[DFT-r2SCAN] SrAuBi (F-43m, no. 216), (110) slab, t_film = 7.5 Å: electron affinity χ = 3.42 eV
[rSCAN] RbAuTe (P6₃/mmc, no. 194), (11-20) slab, t_film = 9.4 Å: electron affinity χ = 2.38 eV
[rSCAN] YFBr₂ (P6₃/mmc, no. 194), 2D sheet, 2 layers thick: electron affinity χ = 3.47 eV
[DFT-HSE06] CoCl3, neutral Cl-on-Co antisite in a sheet, 32-atom cell: electron affinity χ = 6.45 eV
[MS2] InAl4P2As3 (Imm2), (100) surface, 4.0 Å film: electron affinity χ = 3.45 eV
[DFT-PBEsol] Na₂TlNbO₄ (I-42m, no. 121), (100) slab, t_film = 11.8 Å: electron affinity χ = 3.40 eV
[r²SCAN+rVV10] K2PtCl6-type potassium hexachlorotitanate, (111) slab, t_film = 16.9 Å: electron affinity χ = 4.62 eV
[DFT-PBEsol] ordered In₀.₇₅Ga₀.₂₅Te, 2D sheet (remark: doubtful): electron affinity χ = 4.01 eV